Simulation summary

## SiO2 on Si0.5Ge0.5(001) coherently strained to Si, Si dangling bond (backed by two Si and one Ge, a centre of the Pb family) near the interface, 0.9 Å into the Si0.5Ge0.5 from interface 1, total charge 0, reaction: Si-F + H2O → Si-OH + HF
r2SCAN+rVV10 results
remark: one path at one site in one model; the reactants have a lower arrangement; not checked against measurements
forward barrier: 0.89 eV
reaction energy (final less initial state): -0.04 eV

## alpha-Ga2O3 (space group R-3c), interstitial Ag
HSE06 results
remark: a lower state may be missing; this method missed its lab check
lowest stable charge: 0.00 e

## the gas-phase protolysis MnCp2 + HCOOH → Mn(HCOO)Cp + CpH
transition-state theory with Eckart tunneling on ωB97M-V//ωB97X-D3(BJ) results
remark: this method missed its lab check on rates; a ground state's spin is unsure
log10 of the reaction probability per collision (100 °C, high-pressure limit): -5.2
log10 of the reaction probability per collision (200 °C, high-pressure limit): -5.2
log10 of the reaction probability per collision (300 °C, high-pressure limit): -5.2
log10 of the reaction probability per collision (400 °C, high-pressure limit): -5.1

## the gas-phase protolysis SiHCl3 + PH3 → PH2SiHCl2 + HCl
transition-state theory with Eckart tunneling on CCSD(T)//ωB97X-D3(BJ) results
remark: the same calculation in ωB97M-V missed its lab check on rates
log10 of the rate constant in cm³ molecule⁻¹ s⁻¹ (100 °C, high-pressure limit): -37.5
log10 of the rate constant in cm³ molecule⁻¹ s⁻¹ (200 °C, high-pressure limit): -32.3
log10 of the rate constant in cm³ molecule⁻¹ s⁻¹ (300 °C, high-pressure limit): -28.9
log10 of the rate constant in cm³ molecule⁻¹ s⁻¹ (400 °C, high-pressure limit): -26.5

## subsurface interstitial N under the Ti(0001) surface, 1.9 N atoms/nm², most stable site up to 2.15 Å deep
rev-vdW-DF2 results
remark: magnetic, but relaxed without spin
largest displacement of a host atom: 0.19 Å
strain energy of the host lattice: 0.18 eV

## fluorinated α-Al2O3(0001), with 10.2 F per nm², ligand transfer F* + SiCl3(CH3) → Cl* + SiFCl2(CH3), which hands Cl to a top Al atom (originally bonded to 2 O and 2 F), 1.37 nm² cell
r2SCAN+rVV10 results
remark: not checked against measurements; the starting site has a lower form
adsorption energy before reaction (negative if bound): -0.54 eV
reaction energy (from the separated reactants to the separated products): -0.32 eV
reaction energy (from the separated reactants to the adsorbed products, before desorption): -0.57 eV
desorption energy of the gaseous product: 0.25 eV

## melt-quenched amorphous InGaZnO4 (quench rate 3 K/ps), O atom (bonded to 2 Ga and 1 Zn at 1.84 to 1.93 Å), defect-free, quenched sample 6
r²SCAN results
remark: such values missed their lab check; a learned potential made the glass
quadrupole coupling C_Q of ¹⁷O: 5.17 MHz
field-gradient asymmetry η: 0.65

## α-cristobalite SiO2(101) with 4.9 single silanols per nm², band of the O-H stretch of hydrogen-bonded OH bonded to Si (one mode per cell) at the reacting site before the step Y-O-H* + HfCl4 → Y-O-HfCl3* + HCl (earlier: YCp3 binds at O-H and loses Cp as CpH, then H2O replaces the grafted group's Cp with OH, releasing CpH (twice)), 1.6 nm² cell
r2SCAN+rVV10 results
remark: one OH had gained or lost an atom beforehand, which the equation doesn't show; noisy force constants
Cartesian force constant between the bond's two atoms (along the bond): 46.4 eV/Å²

## HfO2:K (6.25 cat%) in the monoclinic P21/c phase with compensating V_O on 4.69% of sites, stress-free, one quasi-random Hf30K2O61 cell
GGA-PBEsol results
remark: not checked against measurements; the polar phase is strongly distorted
energy relative to the polar Pca21 phase: -48.6 meV per formula unit

## the reaction Al(CH3)2* + RhCl(CO)2* → Al(CH3)2Cl* + Rh(CO)2* on Rh(100)
rev-vdW-DF2 results
remark: this method puts whole depositions too far uphill
reaction energy (each species adsorbed separately): -0.26 eV

## pristine Ni(111), ordered monolayer of the phosphonic acid C12H27O3P (R-PO(OH)2 → RPO3H* + ½ H2, R = dodecyl), 3.21 molecules per nm², 1 per cell
rev-vdW-DF2 results
remark: not checked against measurements; uncertain by about 0.2 μB
change in the ferromagnetic slab's spin moment on coating: 0.3 μB per molecule

## baddeleyite (ZrO2), Nb-F pair (Nb_{Zr}–F_{i}), charge -2, spin 1, about C1 symmetry, nucleus: Zr with 7 O at 2.03 to 2.30 Å, 3.39 Å from the atom with the most spin
r2SCAN on HSE06 geometries results
remark: hardly checked against measurements for such a metal; the isotropic part is numerically unsure by about 3 MHz; the isotropic part lacks core polarization; in a test radical the isotropic part was over 25% off the all-electron value
isotropic ⁹¹Zr hyperfine coupling a: -2.69 MHz

## amorphous mixed oxide of indium, gallium and zinc in the atomic proportions 2:3:1, H atom (neighbours Ga at 1.70 Å (which has 4 O), In at 2.16 Å (5 O); nearest O at 2.48 and 2.48 Å) at interstitial H (charge -1; as H on metal; nearest metals Ga at 1.7 Å, In at 2.2 Å, Ga at 2.8 Å, Zn at 2.9 Å and In at 3.0 Å)
r²SCAN results
remark: such values missed their lab check, which had only other elements; a learned potential made the glass; usually not the lowest form at this charge; includes a lasting rearrangement of the glass
quadrupole coupling C_Q of ²H: 0.063 MHz
field-gradient asymmetry η: 0.07

## Zn2SnO4 (zinc tin oxide) (space group No. 91), B dopant on a Sn site
r²SCAN results
Bader charge of the B atom (defect charge +2): 2.42 e
Bader charge of the B atom (defect charge -1): 2.42 e

## entrance-channel complex of the gas-phase Al(CH3)2Cl + Br → Al(CH2)(CH3)Cl + HBr abstraction, doublet
r2SCAN-D4//ωB97X-D3(BJ) results
remark: not checked against measurements
enthalpy at 298 K relative to the separated reactants: -145.6 kJ/mol

## amorphous In-Ga-Zn oxide (In:Ga:Zn = 1:4:1), O atom (bonded to 1 In and 2 Ga; 3.04 Å from the defect) at interstitial H (charge -1; as a hydroxyl; nearest metals Ga at 2.5 Å, In at 2.7 Å, In at 2.8 Å, In at 3.2 Å and Ga at 3.2 Å)
r²SCAN results
remark: not checked against measurements; a learned potential made the glass; metals trap two of the electrons, and in HSE06 such forms are almost never as stable as charge +1; without the cell's charged background, about 0.2 eV higher per unit of positive charge; with the core hole its sign may differ
initial-state O 1s binding-energy shift (relative to its element's mean in the defect-free film): 0.10 eV
initial-state O 1s binding-energy shift (relative to the same atom without the defect): -0.15 eV

## Ge substituting for the Ga of a Ga dangling bond with three N back-bonds near the interface of SiO2 on the polar faces of Al0.25Ga0.75N, 0.6 Å into the Al0.25Ga0.75N from interface 1, the metal face, (0001), of Al0.25Ga0.75N against SiO2
HSE06 results
remark: one site in one model; includes a wider rearrangement of the stack; a hybrid's energy for a metal is a doubtful reference; not checked against measurements
passivation reaction energy (negative if exothermic) exchanging atoms with Ge and α-Ga (Fermi level at mid-gap of Al0.25Ga0.75N): 1.13 eV

## a shorted capacitor of wurtzite Al0.67Sc0.33N (0001) between W(110) electrodes, 8 cation planes thick, ordered alloy with zigzag chains of the rarer cation, bcc W strained to fit the film, abrupt single-domain model, with 1 N added for each outermost cation at its top interface, at the top electrode
RPBE on r2SCAN+rVV10 geometries results
remark: the same calculation in r2SCAN+rVV10 missed its lab check; an electrode reconstructed; includes any change in the interface's bonding
change in the electron barrier on polarization switching (pointing away from the electrode minus toward it): 0.42 eV

## amorphous HfO2 with 6.7 F atoms/nm², Cl atom (bonded to Mo; one of 2 alike) of intact adsorbed MoO2Cl2, coverage 0.84 per nm²
r2SCAN on r2SCAN+rVV10 geometries results
remark: one small patch, and a learned potential made the glass; the surface is metastable, as it has a lower form; at best metastable, as a reacted form is lower; less sure, as electrons probably drifted into a level that the hole pulls down
Bader charge of Cl (with the core hole, counting its charge): 0.15 e
adsorbate's gain of Bader electrons with the core hole (which overstates the charge transfer): 0.26

## ordered Hf0.5Zr0.5O2 (space group No. 7), Al-Sc pair (Al_{Hf}–Sc_{Hf}), polar orthorhombic phase, Hf and Zr in alternate (001) planes, charge -1, spin 1/2, about C1 symmetry, nucleus: Hf with 7 O at 2.03 to 2.31 Å, 4.81 Å from the atom with the most spin
r2SCAN on HSE06 geometries results
remark: this charge is never the stable one; the isotropic part lacks core polarization
isotropic ¹⁷⁷Hf hyperfine coupling a: 3.18 MHz
axial ¹⁷⁷Hf hyperfine coupling b (A∥ = a + 2b): 0.58 MHz

## Ru-Al compound Ru2Al3 (space group No. 139), Y dopant on a Ru site, rich limits set by the pure elements or spontaneous vacancies, ignoring other compounds
optB86b-vdW on r2SCAN geometries results
remark: not checked against measurements
solution energy (Ru-rich, Y from bulk Y): 2.46 eV
solution energy (Al-rich, Y from bulk Y): 0.78 eV

## W (space group No. 229), vanadium atoms randomly occupying tungsten lattice sites, 25.0 per 100 lattice sites, atoms at rest, averaged over directions
LDA + Kubo-Greenwood on PBEsol geometries results
remark: the extrapolation to zero broadening is over 20% unsure; spin-orbit coupling, which is left out, would probably raise it
residual resistivity: 3.3 μΩ cm
residual resistivity per defect concentration: 0.13 μΩ cm per % of sites

## InP (indium phosphide) (space group No. 216), indium recoil atom, bonded to 4 P, 144-atom cell at 0 K, kicked along [0.34 0.92 -1], 49° from pointing at a bonded neighbour, on a line that passes 1.0 Å from the In atom 4.0 Å ahead, one trajectory after a recoil of 14.3 eV
HSE06 on r2SCAN geometries results
remark: not checked against measurements
potential energy over the perfect crystal's (at the trajectory's highest frame): 11.28 eV

## hexagonal La2O3, Sb dopant on a La site, net spin 1 μB at charge -1 and 0 μB at charge -2, in a metastable form at charge -1
HSE06 results
remark: one charge is never the lowest (negative U); such energies were too low in their lab check
vertical emission energy if radiative (electron capture at charge -1): 0.95 eV
vertical photoionization energy (electron release from charge -2): 3.02 eV